Calculated properties

amorphous phase of In-Ga-Zn-O with 1:1:4 cation stoichiometry, Ga atom (bonded to 4 O; 3.19 Å from the defect) at an O vacancy (charge +2; the missing O was bonded to 1 Ga and 3 Zn; nearest metals Zn at 1.8 Å, Zn at 2.3 Å, Zn at 2.3 Å, Ga at 2.3 Å and Ga at 3.2 Å) | r2SCAN (remark: such values missed their lab check; a learned potential made the glass; includes a lasting rearrangement of the glass) | quadrupole coupling C_Q of ⁷¹Ga: 12.1 MHz | field-gradient asymmetry η: 0.42
amorphous phase of In-Ga-Zn-O with 1:3:2 cation stoichiometry, Ga atom (bonded to 4 O; 3.82 Å from the defect) at an O vacancy holding two H (charge +2; as one H on metal and a hydroxyl; the missing O was bonded to 1 In, 1 Ga and 2 Zn; nearest metals Ga at 1.7 Å, Zn at 2.1 Å, Zn at 2.3 Å, In at 2.8 Å and Ga at 3.5 Å) | LAK on r2SCAN geometries (remark: such values missed their lab check; a learned potential made the glass) | quadrupole coupling C_Q of ⁷¹Ga: 13.6 MHz